Relaxed structures from a DFT study of interstitial H near the interface of amorphous SiO2 on β-Ga2O3(-201)

They can include metastable forms and reference structures, such as a clean host or a free molecule. Learned potentials proposed many of the starting structures, and made any amorphous part.

A periodic cell (Ga120HO312Si66, charge +1), relaxed in HSE06:
499
Lattice="10.9108 10.5813 0 -10.2616 10.5813 0 0 0 27.0751" pbc="T T T"
Ga -6.48 6.84 0.303
Ga 4.108 6.837 0.307
Ga -2.27 11.185 0.391
Ga 8.317 11.187 0.371
H -5.982 12.954 0.457
Ga -0.322 2.907 0.651
Ga 1.754 4.788 0.708
Ga 0.001 13.489 0.654
Ga 2.077 15.361 0.696
O 3.829 15.762 0.843
O -0.803 1.125 0.851
O 3.523 5.154 0.858
O -4.768 7.191 0.921
O 5.824 7.185 0.921
O -2.541 9.416 0.928
O 8.045 9.411 0.907
O -0.498 11.714 0.857
O 1.453 3.026 1.083
O -1.611 6.546 1.056
O 1.746 13.629 1.129
O -1.308 17.122 1.063
O -8.157 10.941 1.208
O 2.378 10.918 1.219
Ga -4.205 8.844 1.347
O 0.177 8.897 1.271
Ga 6.372 8.857 1.329
O 0.494 19.485 1.276
O -7.546 8.014 1.386
O 3.041 8.002 1.379
O -3.357 12.233 1.42
O 7.264 12.233 1.41
O -6.095 12.978 1.411
O -4.295 4.486 1.471
O 5.13 10.126 1.524
O 4.435 12.975 1.491
O -3.986 15.065 1.501
O -1.511 3.869 1.589
O -5.432 10.141 1.553
O -1.202 14.454 1.58
O 0.835 5.997 1.697
O 1.149 16.584 1.683
Ga 4.878 14.682 2.223
Ga -4.005 6.108 2.34
Ga -1.539 8.468 2.283
Ga -10.15 10.656 2.293
Ga 0.486 10.672 2.277
Ga 5.638 11.81 2.339
Ga -2.816 13.822 2.303
Ga 7.762 13.824 2.305
Ga -5.696 14.778 2.317
Ga -3.652 16.717 2.339
Ga -1.239 19.05 2.287
Ga 1.493 7.558 2.437
Ga -7.057 9.606 2.405
Ga 3.522 9.626 2.416
Ga -7.873 12.663 2.424
Ga 2.796 12.695 2.419
Ga 1.807 18.14 2.433
Ga -0.897 5.476 2.548
Ga -4.889 11.746 2.471
Ga -0.568 16.059 2.548
O -3.379 8.002 2.985
O 7.197 8.014 2.981
O 0.763 1.528 3.311
O 2.977 3.674 3.325
O -8.867 9.344 3.323
O 1.717 9.313 3.333
O -1.042 10.059 3.269
O 9.509 10.059 3.276
O 1.101 12.121 3.311
O -5.515 5.698 3.384
O 5.097 5.72 3.417
O -0.546 7.289 3.424
O -6.739 11.413 3.426
O 3.299 14.281 3.398
O -0.227 17.881 3.421
O -2.631 5.325 3.457
O 3.799 11.337 3.464
O -4.561 13.447 3.455
O 6.107 13.464 3.462
O -2.31 15.905 3.458
O 6.688 10.688 3.631
O -2.056 2.276 3.651
O 0.16 4.364 3.707
O -6.037 8.557 3.673
O 4.542 8.552 3.67
O -3.855 10.656 3.683
O -1.746 12.857 3.654
O 0.459 14.968 3.726
O 2.349 6.512 3.768
O 2.645 17.126 3.783
Ga -0.38 2.697 4.218
Ga 1.855 4.814 4.241
Ga -2.183 11.174 4.208
Ga 8.345 11.196 4.186
Ga -0.044 13.278 4.202
Ga 2.167 15.412 4.244
Ga -6.545 6.889 4.266
Ga 4.044 6.908 4.29
Ga -4.371 9.013 4.288
Ga 6.189 9.063 4.27
Ga -9.041 9.429 5.234
Ga 1.546 9.426 5.236
Ga -2.812 5.228 5.304
Ga -0.648 7.324 5.297
Ga -6.841 11.53 5.311
Ga 3.739 11.519 5.314
Ga -4.664 13.657 5.295
Ga 5.922 13.662 5.274
Ga -2.486 15.815 5.307
Ga -0.326 17.91 5.295
O 1.041 7.763 5.834
O -7.353 9.846 5.811
O 3.223 9.837 5.843
O -2.972 14.129 5.842
O 1.36 18.356 5.839
O -3.296 3.552 5.859
O -1.112 5.642 5.873
O -5.152 11.974 5.86
O 5.425 11.986 5.87
O -0.793 16.233 5.88
O -4 6.422 6.024
O 6.581 6.418 6.03
O -1.858 8.514 5.998
O 8.726 8.516 5.998
O -10.204 10.625 6.012
O 0.38 10.618 6.018
O -0.489 2.814 6.076
O 1.691 4.909 6.091
O -6.731 7.034 6.103
O 3.85 7.032 6.118
O -4.564 9.158 6.095
O 6.017 9.165 6.087
O -2.355 11.297 6.065
O 8.218 11.301 6.054
O -8.002 12.732 6.067
O 2.587 12.724 6.09
O -0.168 13.392 6.069
O -5.828 14.839 6.073
O 4.768 14.837 6.087
O 2.008 15.5 6.1
Ga 9.388 10.045 7.041
Ga 0.698 1.564 7.087
Ga -2.291 2.464 7.086
Ga 2.893 3.674 7.129
Ga -0.08 4.547 7.111
Ga -5.532 5.794 7.104
Ga 5.053 5.796 7.111
Ga 2.084 6.672 7.09
Ga -3.383 7.923 7.119
Ga 7.199 7.93 7.11
Ga -6.35 8.804 7.119
Ga 4.232 8.81 7.136
Ga -1.191 10.04 7.054
Ga -4.163 10.941 7.141
Ga 6.416 10.949 7.137
Ga 1.025 12.146 7.088
Ga -1.956 13.045 7.082
Ga 3.222 14.254 7.122
Ga 0.248 15.132 7.11
Ga 2.408 17.253 7.086
O -1.089 1.227 8.088
O 3.274 5.415 8.12
O 0.535 6.087 8.108
O -5.141 7.55 8.096
O 5.444 7.554 8.097
O -7.91 8.218 8.085
O 2.676 8.208 8.102
O -2.971 9.681 8.088
O 7.61 9.685 8.082
O -5.741 10.365 8.1
O 4.847 10.368 8.112
O -0.762 11.808 8.095
O -1.318 14.544 8.148
O 3.599 16.002 8.119
O 0.857 16.676 8.111
O 1.105 3.318 8.153
O -1.637 3.959 8.158
O -0.168 8.947 8.246
O -3.493 12.47 8.152
O 7.094 12.469 8.163
O 1.423 13.902 8.157
O 0.151 19.536 8.241
O -4.482 4.724 8.316
O -2.327 6.813 8.287
O -8.554 11.071 8.309
O 2.027 11.07 8.322
O -4.159 15.3 8.31
O -2.01 17.4 8.287
O -6.335 13.192 8.367
O 4.247 13.199 8.38
Ga -0.641 7.278 8.837
Ga -0.323 17.867 8.831
Ga -2.808 5.152 8.914
Ga -9.076 9.398 8.857
Ga 1.514 9.396 8.866
Ga -2.486 15.737 8.909
Ga -6.886 11.531 8.975
Ga 3.698 11.536 8.979
Ga -4.663 13.651 8.972
Ga 5.922 13.655 8.972
Ga -1.232 1.333 9.936
Ga -0.902 11.913 9.941
Ga 0.958 3.421 10.038
Ga 3.132 5.522 9.98
Ga -5.311 7.663 9.962
Ga 5.275 7.666 9.965
Ga -3.149 9.812 9.964
Ga 7.433 9.816 9.956
Ga 1.283 14.004 10.038
Ga 3.458 16.102 9.978
O -3.587 8.082 10.396
O 6.999 8.086 10.396
O -1.424 10.239 10.399
O 9.158 10.24 10.396
O -5.76 5.961 10.466
O 4.828 5.96 10.461
O 0.423 1.765 10.568
O 2.639 3.872 10.604
O 0.748 12.35 10.578
O 2.961 14.456 10.609
O -0.758 7.299 10.684
O -6.395 8.912 10.679
O 4.19 8.912 10.682
O 1.318 9.41 10.695
O -0.434 17.884 10.681
O 1.643 19.993 10.687
O -2.913 5.199 10.782
O 2.033 6.764 10.763
O -4.278 10.945 10.816
O 6.307 10.944 10.819
O -7.112 11.723 10.783
O 3.473 11.724 10.789
O -4.629 13.821 10.822
O 5.958 13.822 10.824
O -2.591 15.78 10.778
O 2.359 17.347 10.761
O -0.219 4.572 10.93
O 0.103 15.155 10.928
O -1.938 12.865 11.264
O 8.649 12.865 11.263
Ga -2.609 7.033 11.612
Ga -0.36 9.167 11.613
Ga -2.284 17.617 11.609
Ga -0.037 19.749 11.607
Ga 0.502 6.178 11.692
Ga -7.883 8.365 11.738
Ga 2.702 8.366 11.742
Ga 0.827 16.762 11.687
Ga -4.525 15.5 11.809
Ga 6.06 15.5 11.812
Ga -8.771 11.279 11.904
Ga 1.816 11.281 11.912
Ga -1.811 4.135 11.983
Ga -5.919 10.449 11.951
Ga 4.666 10.45 11.954
Ga -3.838 12.419 11.975
Ga 6.748 12.42 11.974
Ga -6.723 13.379 12.019
Ga 3.863 13.379 12.021
Ga -1.485 14.717 11.981
O -1.943 8.649 12.451
O 8.645 8.649 12.451
O -4.221 6.476 12.623
O 6.365 6.476 12.619
O 0.118 10.752 12.634
O 10.705 10.751 12.628
O -7.645 10 12.676
O 2.941 10.001 12.681
O 4.193 4.418 12.829
O 0.689 7.855 12.833
O -5.502 12.166 12.772
O 5.085 12.168 12.775
O 4.517 15 12.832
O 1.015 18.439 12.829
O 1.924 2.306 12.921
O -1.624 5.945 12.945
Ga -1.139 11.99 12.929
Ga 9.448 11.988 12.927
O 2.25 12.89 12.928
O -1.3 16.526 12.942
O 1.424 5.153 13.014
O -6.934 7.278 13.002
O 3.652 7.276 13.001
O 1.746 15.737 13.012
O -4.886 9.369 13.172
O 5.699 9.369 13.174
O -3.291 14.263 13.169
O 7.297 14.266 13.168
O -0.897 3.099 13.339
O -2.779 11.32 13.335
O 7.808 11.321 13.334
O -0.573 13.683 13.34
Ga -3.111 9.509 13.531
Ga 7.475 9.509 13.528
Ga 3.094 5.682 13.598
Ga 3.417 16.264 13.595
Ga 0.842 3.538 13.735
Ga -5.204 7.637 13.719
Ga 5.384 7.636 13.716
Ga 1.165 14.123 13.737
Si -2.185 6.569 14.416
Si -1.86 17.15 14.414
O -3.205 7.848 14.518
O 7.381 7.847 14.514
Si 0.544 7.879 14.466
Si 0.87 18.462 14.462
Si -3.612 3.864 14.824
Si -3.287 14.445 14.824
O 0.843 9.378 14.948
O 1.17 19.96 14.948
O -0.821 7.216 15.04
O -0.495 17.798 15.036
O 1.652 6.857 15.059
O 1.977 17.441 15.057
O -2.805 5.25 15.156
O -2.48 15.831 15.154
O 0.746 4.185 15.444
O 4.826 7.247 15.401
O -5.76 7.257 15.405
O 1.068 14.771 15.445
O -2.621 13.129 15.517
O 7.964 13.128 15.514
O -4.776 14.551 15.495
O 5.81 14.552 15.493
O 3.138 5.157 15.645
O -1.015 10.983 15.629
O 9.575 10.986 15.623
O 3.463 15.74 15.642
Si 1.498 5.494 15.948
Si 1.824 16.078 15.948
Si -10.11 10.445 16.098
Si 0.474 10.444 16.099
O 1.142 1.143 16.295
O 1.464 11.724 16.293
Si 4.173 4.098 16.408
Si -2.171 11.856 16.398
Si 8.417 11.855 16.393
O -7.04 13.383 16.436
O 3.545 13.381 16.429
Si 4.496 14.679 16.404
Si -5.736 8.043 16.769
Si 4.852 8.039 16.762
O -6.688 9.379 16.847
O 3.901 9.374 16.837
O -3.416 10.944 16.903
O 7.176 10.938 16.896
O 6.377 8.49 17.141
O -4.213 8.496 17.154
Si -8.155 12.588 17.298
Si 2.433 12.586 17.294
O 0.936 5.931 17.369
O 0.502 9.561 17.438
O 1.269 16.516 17.372
O 0.824 20.145 17.439
O -1.375 12.317 17.714
O 9.211 12.321 17.708
O 4.488 4.586 17.925
O 4.807 15.166 17.922
O -6.34 7.15 17.998
O 4.252 7.149 17.996
Si -3.849 9.807 18.012
Si 6.741 9.799 18.002
O -2.516 4.152 18.191
O -7.248 11.642 18.213
O 3.341 11.637 18.204
O -2.19 14.729 18.192
O 1.28 2.944 18.334
Si -6.788 10.118 18.295
Si 3.802 10.113 18.286
O 1.61 13.523 18.331
O -1.453 6.425 18.712
O -1.119 17 18.712
Si -5.725 5.911 18.811
Si 4.87 5.914 18.81
O -4.125 6.134 18.827
Si 0.168 6.272 18.753
O -5.237 10.141 18.835
O 5.353 10.134 18.824
O -3.792 16.717 18.824
Si 0.501 16.852 18.756
Si -2.16 2.736 18.868
Si 0.99 9.207 18.936
Si -1.83 13.317 18.875
Si 1.308 19.794 18.939
O -2.61 9.546 19.031
O 7.979 9.531 19.021
Si -2.699 5.471 19.111
O 2.576 9.449 19.14
O -8.017 9.457 19.147
Si -2.369 16.051 19.11
O 0.749 7.659 19.286
O 1.072 18.244 19.289
O -3.193 12.783 19.578
O 7.386 12.781 19.563
Si 0.603 3.45 19.725
O 0.535 5.061 19.737
Si 0.94 14.03 19.725
O 0.873 15.642 19.739
O -0.042 10.088 19.837
O 0.273 20.675 19.838
O -0.891 2.842 19.856
O -0.556 13.427 19.857
O 4.301 5.894 20.327
Si -1.59 9.802 20.27
Si 8.987 9.798 20.268
O 4.612 16.466 20.325
O -2.699 4.978 20.65
O -2.369 15.56 20.65
O 1.381 3.064 21.064
O -2.142 11.045 21.12
O 8.406 11.03 21.116
Si -3.311 12.139 21.068
Si 7.251 12.139 21.053
O 1.729 13.636 21.056
O -1.504 8.565 21.314
O -4.755 11.454 21.309
O 5.793 11.482 21.277
O -1.172 19.143 21.313
O -7.258 10.275 21.735
O 3.295 10.294 21.732
Si 4.389 5.592 21.932
Si 4.703 16.166 21.931
Si -3.301 4.352 22.02
Si -2.966 14.938 22.024
O -6.725 12.879 22.141
O -2.939 13.322 22.098
O 7.637 13.316 22.085
Si -6.123 11.402 22.164
Si 4.45 11.398 22.171
O 3.847 12.875 22.222
O -4.529 15.309 22.168
O 6.047 15.304 22.163
Si 2.336 3.34 22.326
O 3.031 4.795 22.336
Si 2.645 13.921 22.348
O 3.344 15.376 22.345
O 0.862 8.805 22.546
O 1.206 19.376 22.536
Si -0.782 8.662 22.766
Si -8.429 9.786 22.809
Si 2.145 9.788 22.821
Si -0.441 19.242 22.76
O -6.078 6.872 22.914
O 4.507 6.87 22.926
O -2.341 4.92 23.177
O -2.003 15.509 23.177
O -9.083 11.179 23.264
O 1.499 11.174 23.308
O -1.336 9.998 23.517
O 9.286 10.008 23.503
O -1.278 7.345 23.57
O -0.944 17.934 23.575
O 1.49 3.096 23.717
O -5.737 11.127 23.712
O 4.893 11.06 23.686
O 1.76 13.689 23.714
O -7.549 9.216 24.036
O 3.044 9.191 24.019
Si -2.327 6.223 24.129
Si -1.997 16.813 24.129
O 6.731 6.661 24.249
O -3.858 6.655 24.264
Si 0.928 1.722 24.369
Si -5.372 7.186 24.369
Si 5.21 7.165 24.388
Si 1.221 12.314 24.389
O -5.075 8.774 24.62
Si -6.196 9.902 24.637
Si 4.381 9.887 24.648
O -0.644 1.609 24.74
O 5.485 8.741 24.704
O -0.357 12.184 24.738
Si -1.286 10.831 24.897
Si 9.328 10.839 24.884
O -1.867 5.799 25.604
O 4.291 6.619 25.588
O -6.304 6.697 25.579
O -1.559 16.39 25.61
O -2.598 11.32 25.675
O 8.015 11.326 25.654
O -8.575 11.985 25.787
O 1.96 12.023 25.818
O -0.687 9.714 25.932
O 9.931 9.725 25.92
O -6.504 10.469 26.132
O 4.051 10.493 26.114
O 0.223 7.239 26.31
O 1.78 9.388 26.326
O 0.529 17.819 26.317
O -8.789 9.353 26.35
O 0.126 4.643 26.727
Si 0.355 8.789 26.695
Si -8.015 10.727 26.654
Si 2.557 10.764 26.661
O 0.434 15.223 26.722
Si 0.676 19.364 26.701
Si -0.804 6.048 26.767
Si -0.492 16.623 26.774

A periodic cell (Ga120HO312Si66, net moment 1 μB), relaxed in HSE06:
499
Lattice="10.9108 10.5813 0 -10.2616 10.5813 0 0 0 27.0751" pbc="T T T"
Ga 4.097 6.859 0.328
Ga -6.467 6.837 0.4
Ga -2.229 11.18 0.425
Ga 8.321 11.217 0.401
Ga -4.305 8.99 0.592
Ga -0.301 2.896 0.679
Ga 1.772 4.773 0.7
Ga 0.012 13.484 0.692
Ga 2.083 15.36 0.712
O -0.787 1.115 0.833
O 3.523 5.178 0.837
O 3.839 15.749 0.836
O 5.821 7.204 0.92
O 8.048 9.434 0.913
O -0.457 11.7 0.858
O -4.781 7.253 0.999
O -2.555 9.433 1
O -1.286 17.132 1.049
O 1.453 3.035 1.121
O -1.619 6.518 1.06
O 1.767 13.62 1.118
O -8.199 10.915 1.215
O 2.416 10.918 1.223
O 0.174 8.896 1.297
Ga 6.38 8.865 1.341
O 0.499 19.485 1.261
O -7.575 8.022 1.379
O 3.028 8.018 1.4
O -3.309 12.255 1.401
O 7.283 12.279 1.432
O -4.286 4.554 1.504
O -5.435 10.116 1.517
O 5.145 10.14 1.544
O -6.128 12.966 1.495
O 4.458 12.991 1.504
O -3.961 15.081 1.474
O -1.496 3.868 1.581
O -1.189 14.461 1.593
O 0.835 5.989 1.678
O 1.155 16.583 1.692
Ga -5.69 14.677 2.225
Ga -3.134 3.313 2.345
Ga 0.473 10.647 2.318
Ga -10.097 10.671 2.298
Ga -4.92 11.778 2.326
Ga 5.663 11.826 2.348
Ga -2.822 13.835 2.316
Ga 4.908 14.697 2.251
Ga -3.683 16.708 2.343
Ga -1.229 19.073 2.288
Ga -3.989 6.198 2.404
Ga 1.448 7.566 2.442
Ga -1.657 8.476 2.375
Ga -7.015 9.601 2.419
Ga 3.527 9.629 2.427
Ga -7.766 12.69 2.425
Ga 2.813 12.694 2.419
Ga 1.796 18.148 2.448
Ga -0.888 5.47 2.548
Ga -0.572 16.066 2.547
O 7.204 8.028 2.983
O -3.273 7.863 3.203
O 0.794 1.546 3.308
O -8.884 9.328 3.332
O 1.711 9.334 3.349
O -1.064 10.067 3.304
O 9.529 10.077 3.266
O 1.109 12.125 3.305
O 2.991 3.698 3.401
O -5.516 5.703 3.413
O 5.074 5.703 3.389
O -0.517 7.292 3.419
O 3.3 14.285 3.401
O -0.222 17.89 3.42
O -2.62 5.229 3.464
O -6.781 11.326 3.459
O 3.806 11.344 3.475
O -4.468 13.474 3.462
O 6.114 13.479 3.481
O -2.305 15.931 3.46
O -3.9 10.703 3.649
O 6.701 10.702 3.645
O -2.039 2.291 3.668
O 0.153 4.387 3.734
O -6.067 8.552 3.7
O 4.544 8.557 3.681
O -1.725 12.87 3.66
O 0.459 14.973 3.735
O 2.32 6.548 3.786
O 2.64 17.127 3.793
Ga -0.348 2.699 4.21
Ga 1.857 4.832 4.243
Ga -4.366 9.022 4.177
Ga -2.241 11.205 4.186
Ga 8.366 11.209 4.182
Ga -0.032 13.276 4.208
Ga 2.167 15.412 4.248
Ga -6.55 6.892 4.282
Ga 4.04 6.894 4.265
Ga 6.195 9.071 4.267
Ga -9.036 9.424 5.23
Ga 1.553 9.423 5.246
Ga -2.797 5.213 5.305
Ga -0.637 7.318 5.288
Ga -6.834 11.511 5.304
Ga 3.744 11.521 5.319
Ga -4.657 13.664 5.27
Ga 5.929 13.661 5.29
Ga -2.48 15.811 5.303
Ga -0.318 17.906 5.293
O -3.295 3.545 5.888
O -1.109 5.649 5.895
O 1.041 7.77 5.861
O -7.369 9.843 5.854
O 3.228 9.841 5.856
O -5.161 11.996 5.877
O 5.428 11.986 5.885
O -2.968 14.138 5.867
O -0.79 16.235 5.891
O 1.36 18.355 5.856
O -3.989 6.389 6.049
O 6.593 6.416 6.037
O -1.825 8.506 6.023
O 8.736 8.511 6.005
O -4.553 9.157 6.045
O -10.199 10.619 6.02
O 0.394 10.62 6.032
O -0.477 2.812 6.081
O 1.694 4.914 6.105
O -6.734 7.022 6.12
O 3.859 7.031 6.109
O 6.027 9.167 6.088
O -2.358 11.301 6.059
O 8.226 11.295 6.058
O -7.987 12.718 6.089
O 2.593 12.723 6.101
O -0.157 13.395 6.078
O -5.811 14.835 6.091
O 4.771 14.829 6.104
O 2.011 15.497 6.109
Ga -1.185 10.039 7.041
Ga 9.399 10.041 7.037
Ga 0.712 1.56 7.082
Ga -2.275 2.458 7.086
Ga 2.906 3.667 7.117
Ga -0.068 4.546 7.112
Ga -5.522 5.788 7.108
Ga 5.06 5.792 7.101
Ga 2.091 6.667 7.089
Ga -3.38 7.927 7.074
Ga 7.206 7.926 7.106
Ga -6.334 8.8 7.103
Ga 4.24 8.802 7.127
Ga -4.157 10.93 7.103
Ga 6.427 10.943 7.135
Ga 1.03 12.144 7.092
Ga -1.957 13.042 7.08
Ga 3.226 14.252 7.13
Ga 0.252 15.129 7.111
Ga 2.415 17.252 7.093
O -1.082 1.222 8.091
O 3.281 5.417 8.123
O 0.542 6.087 8.126
O -5.133 7.553 8.089
O 5.451 7.553 8.098
O -7.895 8.207 8.104
O 2.688 8.204 8.111
O -2.969 9.68 8.075
O 7.618 9.68 8.087
O -5.725 10.357 8.101
O 4.859 10.359 8.121
O -0.758 11.808 8.093
O 3.6 15.995 8.129
O 0.863 16.67 8.125
O 1.11 3.317 8.161
O -1.628 3.954 8.17
O -3.484 12.459 8.162
O 7.106 12.457 8.178
O 1.429 13.9 8.167
O -1.308 14.538 8.164
O -4.485 4.722 8.337
O -2.337 6.824 8.297
O -0.169 8.96 8.267
O -8.556 11.073 8.33
O 2.031 11.073 8.336
O -4.159 15.306 8.327
O -2.009 17.403 8.301
O 0.154 19.539 8.256
O -6.337 13.198 8.386
O 4.25 13.196 8.393
Ga -0.646 7.283 8.822
Ga -0.318 17.866 8.829
Ga -2.804 5.155 8.902
Ga -9.065 9.393 8.854
Ga 1.52 9.393 8.863
Ga -2.481 15.734 8.907
Ga -6.874 11.525 8.964
Ga 3.707 11.528 8.978
Ga -4.655 13.645 8.961
Ga 5.931 13.645 8.972
Ga -1.231 1.335 9.928
Ga -5.311 7.671 9.946
Ga -3.158 9.819 9.938
Ga -0.907 11.916 9.93
Ga 0.959 3.422 10.032
Ga 3.135 5.522 9.973
Ga 5.274 7.67 9.957
Ga 7.43 9.82 9.952
Ga 1.281 14.003 10.039
Ga 3.458 16.102 9.978
O -3.594 8.096 10.409
O 6.993 8.094 10.411
O -1.439 10.25 10.412
O 9.151 10.249 10.413
O -5.764 5.974 10.475
O 4.823 5.971 10.474
O 0.415 1.773 10.584
O 2.633 3.88 10.616
O 0.738 12.354 10.589
O 2.956 14.46 10.622
O -0.758 7.303 10.68
O -6.394 8.912 10.682
O 4.192 8.914 10.69
O 1.321 9.414 10.698
O -0.435 17.885 10.684
O 1.644 19.992 10.691
O -2.915 5.2 10.78
O 2.041 6.764 10.773
O -4.28 10.942 10.818
O 6.307 10.943 10.83
O -7.111 11.722 10.781
O 3.474 11.724 10.793
O -4.63 13.821 10.82
O 5.953 13.82 10.829
O -2.591 15.782 10.783
O 2.362 17.344 10.775
O -0.216 4.572 10.935
O 0.105 15.154 10.939
O -1.941 12.87 11.262
O 8.646 12.869 11.261
Ga -2.605 7.035 11.599
Ga -0.363 9.168 11.602
Ga -2.282 17.617 11.606
Ga -0.037 19.749 11.604
Ga 0.502 6.182 11.683
Ga -7.882 8.367 11.735
Ga 2.702 8.367 11.742
Ga 0.824 16.763 11.687
Ga -4.521 15.502 11.8
Ga 6.065 15.504 11.799
Ga -5.92 10.449 11.944
Ga -8.77 11.278 11.898
Ga 1.815 11.277 11.907
Ga -1.808 4.137 11.975
Ga 4.665 10.45 11.956
Ga -3.841 12.418 11.965
Ga 6.745 12.422 11.978
Ga -6.72 13.374 12.006
Ga 3.866 13.375 12.014
Ga -1.487 14.718 11.981
O -1.934 8.64 12.46
O 8.65 8.643 12.461
O -4.214 6.47 12.63
O 6.369 6.472 12.63
O 0.119 10.747 12.637
O 10.708 10.748 12.635
O -7.645 10.001 12.677
O 2.941 10.001 12.686
O 4.199 4.413 12.829
O 0.69 7.854 12.832
O -5.501 12.166 12.773
O 5.084 12.167 12.783
O 4.523 14.997 12.831
O 1.011 18.434 12.833
O 1.929 2.305 12.923
O -1.625 5.944 12.943
Ga -1.14 11.989 12.906
Ga 9.448 11.989 12.903
O 2.251 12.886 12.93
O -1.302 16.526 12.947
O 1.417 5.159 13.02
O -6.937 7.283 13.01
O 3.651 7.281 13.012
O 1.74 15.74 13.023
O -4.891 9.372 13.177
O 5.696 9.372 13.184
O -3.292 14.266 13.171
O 7.294 14.262 13.17
O -0.901 3.099 13.338
O -2.778 11.323 13.333
O 7.812 11.324 13.339
O -0.578 13.679 13.342
Ga -3.113 9.511 13.515
Ga 7.474 9.512 13.522
Ga 3.096 5.676 13.573
Ga 3.419 16.26 13.573
Ga 0.84 3.536 13.725
Ga -5.202 7.636 13.711
Ga 5.384 7.636 13.718
Ga 1.162 14.118 13.73
Si -2.192 6.573 14.406
Si -1.868 17.153 14.412
O -3.21 7.853 14.518
Si 0.538 7.877 14.46
O 7.377 7.851 14.522
Si 0.861 18.459 14.462
Si -3.616 3.869 14.818
Si -3.292 14.449 14.82
O 1.161 19.96 14.945
O -0.828 7.216 15.038
O 0.839 9.376 14.95
O -0.503 17.797 15.042
O 1.644 6.863 15.066
O 1.969 17.447 15.07
O -2.812 5.255 15.155
O -2.487 15.834 15.159
O 0.745 4.179 15.441
O -5.756 7.246 15.402
O 4.825 7.249 15.406
O 1.067 14.763 15.444
O -2.631 13.132 15.519
O 7.959 13.137 15.521
O -4.78 14.551 15.498
O 5.807 14.551 15.495
O 3.133 5.157 15.643
O -1.023 10.979 15.627
O 9.561 10.981 15.632
O 3.457 15.74 15.643
Si 1.493 5.493 15.938
Si 1.817 16.075 15.94
Si -10.122 10.443 16.09
Si 0.467 10.444 16.092
O 1.13 1.142 16.292
O 1.455 11.727 16.291
Si 4.166 4.101 16.403
Si -2.178 11.856 16.388
Si 8.402 11.857 16.388
O -7.045 13.381 16.439
O 3.541 13.382 16.436
Si 4.49 14.68 16.398
Si -5.738 8.042 16.756
Si 4.842 8.041 16.763
O -6.688 9.379 16.829
O 3.892 9.378 16.842
O -3.421 10.944 16.902
O 7.154 10.947 16.891
O -4.216 8.492 17.151
O 6.364 8.495 17.152
Si -8.166 12.588 17.291
Si 2.421 12.588 17.292
O 0.93 5.924 17.365
O 0.492 9.57 17.438
O 1.258 16.503 17.369
O 0.815 20.142 17.431
O -1.382 12.32 17.704
O 9.188 12.316 17.713
O 4.477 4.587 17.924
O 4.805 15.168 17.919
O -6.344 7.156 17.994
O 4.238 7.154 17.998
Si -3.855 9.805 18.004
Si 6.726 9.811 18
O -2.54 4.153 18.192
O -7.266 11.636 18.209
O 3.323 11.639 18.209
O -2.205 14.734 18.186
O 1.266 2.941 18.329
Si -6.796 10.113 18.277
Si 3.789 10.116 18.289
O 1.596 13.524 18.333
Si 0.161 6.273 18.742
O -1.461 6.424 18.704
Si 0.487 16.847 18.747
O -1.133 17.001 18.709
Si -5.731 5.915 18.798
Si 4.854 5.916 18.809
O -4.133 6.142 18.839
O -5.247 10.139 18.824
O 5.341 10.146 18.828
O -3.807 16.721 18.827
Si -2.182 2.737 18.866
Si 0.978 9.212 18.933
Si -1.843 13.319 18.86
Si 1.304 19.784 18.925
O -2.621 9.539 19.031
O 7.971 9.552 19.015
Si -2.706 5.475 19.109
O -8.019 9.44 19.128
O 2.564 9.45 19.143
Si -2.384 16.053 19.108
O 0.734 7.662 19.278
O 1.064 18.237 19.281
O -3.206 12.778 19.558
O 7.365 12.791 19.575
Si 0.586 3.453 19.714
O 0.522 5.064 19.733
Si 0.919 14.03 19.722
O 0.855 15.642 19.739
O -0.909 2.851 19.849
O -0.056 10.091 19.837
O 0.277 20.667 19.832
O -0.577 13.427 19.851
O 4.282 5.892 20.324
Si -1.602 9.801 20.27
Si 8.986 9.806 20.255
O 4.601 16.469 20.317
O -2.385 15.557 20.647
O -2.702 4.988 20.655
Si -3.331 12.141 21.048
O 1.359 3.064 21.055
O -2.175 11.036 21.12
O 8.436 11.052 21.102
Si 7.259 12.138 21.062
O 1.692 13.641 21.062
O -1.507 8.567 21.317
O -4.787 11.464 21.266
O 5.819 11.455 21.31
O -1.199 19.149 21.297
O -7.304 10.288 21.682
O 3.312 10.281 21.725
Si 4.373 5.591 21.93
Si 4.691 16.139 21.908
Si -3.302 4.352 22.018
Si -2.985 14.935 22.02
Si -6.164 11.415 22.1
O -6.752 12.89 22.124
O 3.852 12.882 22.136
O -2.963 13.316 22.083
O 7.641 13.321 22.091
Si 4.448 11.4 22.168
O -4.551 15.298 22.156
O 6.041 15.301 22.161
Si 2.306 3.35 22.321
O 3.007 4.8 22.33
Si 2.637 13.904 22.335
O 3.335 15.368 22.339
O 0.873 8.799 22.528
O 1.169 19.387 22.511
Si -0.766 8.664 22.762
Si -8.458 9.773 22.766
Si 2.155 9.784 22.813
Si -0.484 19.244 22.753
O -6.077 6.844 22.919
O 4.503 6.865 22.919
O -2.375 4.935 23.192
O -2.022 15.499 23.174
O -9.031 11.156 23.323
O 1.502 11.174 23.276
O -1.322 9.992 23.522
O 9.245 10.006 23.495
O -1.265 7.341 23.558
O -5.76 11.106 23.645
O -0.968 17.925 23.551
O 1.455 3.091 23.699
O 4.83 11.124 23.71
O 1.791 13.666 23.718
O -7.519 9.126 23.934
O 3.043 9.194 24.019
Si -2.298 6.23 24.146
Si -2.007 16.801 24.134
O 6.72 6.641 24.264
O -3.833 6.73 24.29
Si 0.912 1.726 24.389
Si -5.386 7.088 24.366
Si 5.211 7.189 24.378
Si 1.252 12.287 24.397
O -5.081 8.808 24.589
O 5.522 8.777 24.586
Si 4.386 9.891 24.639
Si -6.306 9.955 24.588
O -0.663 1.583 24.709
O -0.323 12.158 24.76
Si -1.257 10.809 24.919
Si 9.303 10.821 24.893
H -4.48 8.925 25.416
O -1.856 5.808 25.612
O -6.27 6.749 25.625
O 4.281 6.72 25.592
O -1.531 16.386 25.599
O -2.58 11.276 25.689
O 8.007 11.329 25.673
O -8.598 12.027 25.809
O 2.026 11.986 25.796
O -0.675 9.677 25.935
O 9.904 9.686 25.895
O 4.082 10.429 26.132
O -6.555 10.467 26.079
O 0.229 7.229 26.325
O -8.813 9.395 26.293
O 1.784 9.376 26.337
O 0.558 17.815 26.302
O 0.136 4.628 26.709
Si 0.364 8.773 26.734
Si 2.588 10.732 26.677
Si -8.05 10.763 26.678
O 0.451 15.221 26.724
Si 0.676 19.364 26.694
Si -0.785 6.03 26.796
Si -0.469 16.624 26.773
